DFT results

Formula & Symmetry & Theory & V/N [A^3/atom] \\
\hline
SrMo2O4 & P1, no. 1 & r2SCAN & 13.0 \\
ScMgNi5 & P-3m1, no. 164 & r2SCAN & 12.8 \\